{"formula": "Na4Co7O16", "sg": "P21", "xc": "GGA-PBEsol", "remark": "without LO-TO splitting", "maximum zone-center phonon frequency (no LO-TO splitting) [cm⁻¹]": 703}
{"formula": "Co7Ag", "sg": "Fmm2", "xc": "EAM (force field)", "remark": "without LO-TO splitting", "maximum zone-center phonon frequency (no LO-TO splitting) [cm⁻¹]": 306}
{"formula": "Eu2CuAu3Sn4", "sg": "C222", "xc": "PET-OMat-S (machine-learned potential)", "remark": "without LO-TO splitting", "maximum zone-center phonon frequency (no LO-TO splitting) [cm⁻¹]": 188}
{"formula": "CoCu2Al4", "sg": "Cmmm", "xc": "PET-OMat-S (machine-learned potential)", "remark": "without LO-TO splitting", "maximum zone-center phonon frequency (no LO-TO splitting) [cm⁻¹]": 372}
{"formula": "Ni5Sn2", "sg": "P4/mmm", "xc": "HSE", "remark": "without LO-TO splitting", "maximum zone-center phonon frequency (no LO-TO splitting) [cm⁻¹]": 258}
{"formula": "Fe2Pt5Ni3", "sg": "C2/m", "xc": "EAM (force field)", "remark": "without LO-TO splitting", "maximum zone-center phonon frequency (no LO-TO splitting) [cm⁻¹]": 247}
{"formula": "SrIr2SiGe", "sg": "I4mm", "xc": "HSE", "remark": "without LO-TO splitting", "maximum zone-center phonon frequency (no LO-TO splitting) [cm⁻¹]": 373}
{"formula": "VMnFeMg", "sg": "F-43m", "xc": "GGA-PBEsol", "remark": "doubtful; without LO-TO splitting", "maximum zone-center phonon frequency (no LO-TO splitting) [cm⁻¹]": 380}
{"formula": "Sn5GePb4", "sg": "Cm", "xc": "MACE-MPA-0 (machine-learned potential)", "remark": "without LO-TO splitting", "maximum zone-center phonon frequency (no LO-TO splitting) [cm⁻¹]": 151}
{"formula": "NaZnCoH6", "sg": "P312", "xc": "SevenNet-0+D3(BJ) (machine-learned potential)", "remark": "without LO-TO splitting", "maximum zone-center phonon frequency (no LO-TO splitting) [cm⁻¹]": 1658}
{"formula": "RuWPtAl", "sg": "F-43m", "xc": "SOGGA", "remark": "without LO-TO splitting", "maximum zone-center phonon frequency (no LO-TO splitting) [cm⁻¹]": 306}
{"formula": "ZrAgGa", "sg": "P63/mmc", "xc": "GGA-PBEsol", "remark": "without LO-TO splitting", "maximum zone-center phonon frequency (no LO-TO splitting) [cm⁻¹]": 223}
{"formula": "MnCr5", "sg": "Cmmm", "xc": "GGA-PBEsol", "remark": "without LO-TO splitting", "maximum zone-center phonon frequency (no LO-TO splitting) [cm⁻¹]": 327}
{"formula": "Ni6FeIr", "sg": "P-3m1", "xc": "MACE-MPA-0 (machine-learned potential)", "remark": "without LO-TO splitting", "maximum zone-center phonon frequency (no LO-TO splitting) [cm⁻¹]": 276}
{"formula": "NbPt2", "sg": "Fd-3m", "xc": "HSE12", "remark": "without LO-TO splitting", "maximum zone-center phonon frequency (no LO-TO splitting) [cm⁻¹]": 308}
{"formula": "Cs2YScS4", "sg": "P-3m1", "xc": "SevenNet-l3i5 (machine-learned potential)", "remark": "without LO-TO splitting", "maximum zone-center phonon frequency (no LO-TO splitting) [cm⁻¹]": 301}
{"formula": "KHBr2", "sg": "R-3m", "xc": "BEEF-vdW", "remark": "without LO-TO splitting", "maximum zone-center phonon frequency (no LO-TO splitting) [cm⁻¹]": 684}
{"formula": "Nb4MoGa", "sg": "P4/mcc", "xc": "HSE", "remark": "without LO-TO splitting", "maximum zone-center phonon frequency (no LO-TO splitting) [cm⁻¹]": 291}
{"formula": "KLaTi2O6", "sg": "Amm2", "case": "Amm2 symmetry before relaxation", "xc": "GGA-PBEsol", "remark": "without LO-TO splitting", "maximum zone-center phonon frequency (no LO-TO splitting) [cm⁻¹]": 737}
{"formula": "CaSnNb2O8", "sg": "I-4m2", "xc": "MACE-MPA-0 (machine-learned potential)", "remark": "without LO-TO splitting", "maximum zone-center phonon frequency (no LO-TO splitting) [cm⁻¹]": 876}
{"formula": "Zn2MgSi2O7", "sg": "P-421m", "xc": "GGA-PBEsol", "remark": "without LO-TO splitting", "maximum zone-center phonon frequency (no LO-TO splitting) [cm⁻¹]": 1028}
{"formula": "BaCu2O4", "sg": "I41/a", "xc": "MACE-MPA-0 (machine-learned potential)", "remark": "without LO-TO splitting", "maximum zone-center phonon frequency (no LO-TO splitting) [cm⁻¹]": 550}
{"formula": "K2GeBr4", "sg": "I4/mmm", "xc": "GGA-PBEsol", "remark": "without LO-TO splitting", "maximum zone-center phonon frequency (no LO-TO splitting) [cm⁻¹]": 136}
{"formula": "Zn3SeTe2", "sg": "I-4m2", "xc": "PET-MAD-S 1.6 (machine-learned potential)", "remark": "without LO-TO splitting", "maximum zone-center phonon frequency (no LO-TO splitting) [cm⁻¹]": 204}